compound & symmetry & case & functional & remark & result \\
\hline
surface reaction C$_{2}$H$_{5}$(a) → CH$_{3}$CH(a) + H(a) on the Si termination of hexagonal MoSi$_{2}$(10$\bar{1}$1) & - & - & harmonic transition-state theory on rev-vdW-DF2 & this method missed its lab check on barriers & log10 of the forward rate constant in s⁻¹ (200 °C) 5.4; log10 of the forward rate constant in s⁻¹ (300 °C) 6.6; log10 of the forward rate constant in s⁻¹ (400 °C) 7.5; log10 of the backward rate constant in s⁻¹ (300 °C, per site at unit coverages) 5.8 \\
H$_{2}$(ads) + F(ads) → HF(ads) + H(ads) on Al-terminated RuAl(100) & - & - & harmonic transition-state theory on rev-vdW-DF2 & this method missed its lab check on barriers; a lower minimum than the products' lies just after the saddle & log10 of the backward rate constant in s⁻¹ (300 °C, per site at unit coverages) 13.1 \\
gas-phase reaction NHCHCHNH → NHCHCHN + H & - & - & r²SCAN-D4//PBE0-D3(BJ) & - & reaction enthalpy at 298 K 362.9 kJ/mol \\
reaction of adsorbed Al(CH$_{3}$)$_{2}$ with adsorbed WF$_{6}$ to form adsorbed Al(CH$_{3}$)$_{2}$F and WF$_{5}$ on W(110) & - & - & RPBE//rev-vdW-DF2 & an adsorbed state has a lower form, perhaps behind a barrier; only an estimate, as no saddle converged & activation barrier from the separately adsorbed reactants 0.56 eV \\
F adlayer on the Rh(111) surface & - & 1.01 nm² cell & rev-vdW-DF2 & - & mean formation energy per adsorbate (13.9 per nm², against F2(g)) -2.18 eV; mean formation energy per adsorbate (15.9 per nm², against F2(g)) -2.05 eV \\
cubic Ga$_{2}$PtLi & No. 225 & - & r²SCAN + spin-orbit coupling & not checked against measurements & ballistic conductance per area (across the (001) plane) 0.621 ×10¹⁵ S/m²; ballistic conductance per area (across the (110) plane) 0.624 ×10¹⁵ S/m²; ballistic conductance per area (across the (111) plane) 0.659 ×10¹⁵ S/m²; ballistic conductance per area (mean over all planes) 0.635 ×10¹⁵ S/m² \\
Zn atom adsorbed on the Ru(0001) surface & - & - & r²SCAN+rVV10//rev-vdW-DF2 & the same calculation in rev-vdW-DF2 missed its lab check on binding energies & harmonic free energy of adsorption at 10 Pa (200 °C) -1.11 eV; harmonic free energy of adsorption at 10 Pa (300 °C) -0.91 eV; harmonic free energy of adsorption at 10 Pa (400 °C) -0.71 eV \\
O-site N dopant in a-InGaZnO$_{4}$ (270 K/ps quench) & - & at an O site originally bonded to Ga at 1.87 Å, Zn at 2.03 Å, Zn at 2.05 Å, In at 2.26 Å & HISS & a learned potential made the glass; not checked against measurements, and a related check on crystals missed; one site in one model & transition level below conduction band (+1/-1) 1.62 eV; transition level above valence band (+1/-1) 1.80 eV \\
bixbyite In2O3 & Ia-3 & P on O's site, charge +1, P relaxed off the site, no free-carrier scattering, 1e20 defects/cm³ & r²SCAN + T-matrix and Boltzmann transport & this method missed its lab check on dopants that give free carriers & mean phonon-defect scattering rate from the mass change alone (0.5 THz) 0.00026 ns⁻¹; mean phonon-defect scattering rate from the mass change alone (1 THz) 0.0041 ns⁻¹; mean phonon-defect scattering rate from the mass change alone (1.5 THz) 0.020 ns⁻¹; mean phonon-defect scattering rate from the mass change alone (2 THz) 0.065 ns⁻¹; mean phonon-defect scattering rate from the mass change alone (3 THz) 0.24 ns⁻¹; mean phonon-defect scattering rate from the mass change alone (4 THz) 0.32 ns⁻¹ \\
solution-phase equilibrium H$_{3}$PO$_{4}$ + [Hf(OH)$_{2}$(H$_{2}$O)$_{6}$]²⁺ ⇌ [Hf(HPO$_{4}$)(H$_{2}$O)$_{6}$]²⁺ + 2 H$_{2}$O (solvent: water) & - & ligand, in any protonation state: phosphate & r²SCAN-D4/SMD//B3LYP-D4 with 12 explicit outer waters & not checked against measurements, and ωB97M-V/SMD's mean absolute error on binding constants is 1.8 log units & log10 of the equilibrium constant at 25 °C 4.8 \\
one arsenic atom incorporated in delta-phase Ni$_{2}$Si at the nickel lattice site 3.8 Å below the (100) surface terminated by nickel & - & axes b < a < c, As relaxes off the site & RPBE on rescaled rev-vdW-DF2 geometries & the same calculation in rev-vdW-DF2 missed its lab check on pure metals; the clean slab may be magnetic; a host atom moved far off its site & substitution energy (As taken from gaseous AsH3 minus 3/2 H2, Ni returned to ferromagnetic solid Ni) 1.53 eV \\
O-site vacancy in amorphous quaternary In–Ga–Zn–O, In:Ga:Zn = 1:4:1 & - & 174-atom sample no. 4 & HSE06 + transition-state theory with r²SCAN prefactors & a learned potential made the glass; not checked against measurements & log10 of the defect's diffusivity in cm²/s (at 100 °C, Fermi level at the conduction band minimum, with trapping at charge 0) -21.9; log10 of the defect's diffusivity in cm²/s (at 200 °C, Fermi level at the conduction band minimum, with trapping at charge 0) -17.3; log10 of the defect's diffusivity in cm²/s (at 300 °C, Fermi level at the conduction band minimum, with trapping at charge 0) -14.3; log10 of the defect's diffusivity in cm²/s (at 400 °C, Fermi level at the conduction band minimum, with trapping at charge 0) -12.2 \\